We ran SOGGA on a (110) slab of tetragonal Ni3Ti5 (space group P4/mmm) (10.5 Å thick film) (remark: doubtful: it includes the strain energy of another functional's geometry) and found that its surface energy is 2.16 J/m2.
We ran SevenNet-0 (machine-learned potential) on a (11-20) slab of trigonal In3CuAg4 (space group P3m1) (7.7 Å thick film) and found that its surface energy is 0.41 J/m2.
When a (11-20) slab of hexagonal Pd2YSb (space group P6_3/mmc) (11.3 Å thick film) is calculated with GGA-PBEsol, the surface energy is 1.26 J/m2.
When the (10-10) surface of Sn3Sb2Se6 (space group P-31m) (12.1 Å film) is calculated with LDA (remark: doubtful: it includes the strain energy of another functional's geometry), the surface energy is 0.72 J/m2.
We ran HSE on the (11-20) surface of CsLiTlBi (space group R3m) (9.8 Å film) and found that its surface energy is 0.27 J/m2.
We ran r2SCAN+SOC on a (10-10) slab of hexagonal Bi2Zr6Mg (space group P-62m) (13.5 Å thick film) (remark: doubtful: it includes the strain energy of another functional's geometry) and found that its surface energy is 1.40 J/m2.
We ran PET-OMAD-S (machine-learned potential) on a (100) slab of tetragonal BiAu2BaSb (space group P4/nmm) (4.9 Å thick film) and found that its surface energy is 0.49 J/m2.
When a (110) slab of orthorhombic ZrFe2SrO6 (space group Pmn2_1) (8.8 Å thick film) is calculated with CHGNet 0.3.0 (machine-learned potential) (remark: not the ground state), the surface energy is 1.04 J/m2.
We ran r²SCAN on a (100) slab of tetragonal AlNiScN (space group P4/nmm) (8.3 Å thick film) and found that its surface energy is 1.68 J/m2.
We ran HSE on the (100) surface of PtTe5 (space group Cmmm) (6.2 Å film) (remark: doubtful: it includes the strain energy of another functional's geometry) and found that its surface energy is 0.58 J/m2.
When a (101) slab of tetragonal AlAg4 (space group I4/m) (10.2 Å thick film) is calculated with MACE-MPA-0 (machine-learned potential), the surface energy is 0.93 J/m2.
We ran r2SCAN+SOC on the (11-20) surface of Hf4GaSnN2 (space group P-6m2) (6.4 Å film) (remark: doubtful: it includes the strain energy of another functional's geometry) and found that its surface energy is 1.73 J/m2.
We ran LDA on a (11-20) slab of rhombohedral Ca4S3 (space group R-3m) (9.9 Å thick film) and found that its surface energy is 1.09 J/m2.
When a (110) slab of tetragonal CaSr2BN3 (space group P4/mmm) (13.0 Å thick film) is calculated with r2SCAN+SOC (remark: doubtful: it includes the strain energy of another functional's geometry), the surface energy is 0.55 J/m2.
We ran r²SCAN on a (001) slab of orthorhombic NiCaSi2 (space group Cmcm) (7.8 Å thick film) and found that its surface energy is 1.32 J/m2.
When the (010) surface of HfGeO4 (space group P21212) (10.0 Å film) is calculated with GGA-PBEsol, the surface energy is 1.30 J/m2.